First-principles data

compound  space group  case  functional  result
tetragonal Nb4W5Mo  #123  -  r2SCAN meta-GGA  imaginary dielectric function ε_2 (interband only) at 3 eV 20; imaginary dielectric function ε_2 (interband only) at 5 eV 24
Eu3(BO3)2F3  C2/c  -  r²SCAN shifted to the HSE06 gap  photon energy at which the direct absorption coefficient reaches 1 μm⁻¹ 2.90 eV; calculated absorption onset energy minus bandgap 0.02 eV; photon energy at which the direct absorption coefficient reaches 10 μm⁻¹ 2.90 eV; direct contribution to the absorption coefficient at 589 nm 0.00 per μm; ideal PCE at 0.5 μm absorber thickness (direct transitions only) 5.8 %
monoclinic Mg3Zn2In2  #12  -  r2SCAN meta-GGA  second-order elastic constant C11 75.8 GPa; second-order elastic constant C12 34.2 GPa; second-order elastic constant C13 30.6 GPa; second-order elastic constant C22 87.8 GPa; second-order elastic constant C23 36.8 GPa; second-order elastic constant C33 77.7 GPa
monoclinic CaRhAl11  #12  -  r2SCAN meta-GGA  bulk modulus K 91 GPa
triclinic C28H18N4O4S4  #2  -  r²SCAN+rVV10  energy above the convex hull 369 meV/atom; E_coh 5.14 eV per atom; crystal density 1.62 g/cc
tetragonal MnCo3  #139  -  r2SCAN meta-GGA  Re(ε) at 633 nm -5.7; optical dielectric constant (imaginary part, 633 nm) 20
monoclinic GaPO2S2  #5  -  r2SCAN meta-GGA  m_h* (∥ a) 0.92 m_0; hole effective mass along the b axis 1.4 m_0; hole effective mass perpendicular to the ab plane 2.5 m_0
LaPdAuGa2  P4/nmm  -  r2SCAN meta-GGA  electronic DOS at the Fermi energy 0.52 per eV per atom
CsLiMoO4  F-43m  -  r2SCAN meta-GGA  mean atoms-in-molecules (AIM) basin volume for Cs 38.6 Å³; mean atoms-in-molecules (AIM) basin volume for Li 2.9 Å³; mean atoms-in-molecules (AIM) basin volume for Mo 11.6 Å³; mean atoms-in-molecules (AIM) basin volume for O 20.0 Å³
Hf8Ti2FeSb5  I422  121Sb Mössbauer spectrum  r2SCAN meta-GGA  average isomer shift relative to InSb 2.60 mm/s
tetragonal Ta2MoPt  #123  -  r2SCAN meta-GGA  Fermi-level density of states g(E_F) in the presence of SOC 0.79 per eV per atom
orthorhombic Y2PtAg3  #25  -  r2SCAN meta-GGA  volume 21.7 Å³/atom